Calculated properties

r2SCAN gives Mg₃Ta₂O₈ in No. 166 a bulk modulus of 124 GPa.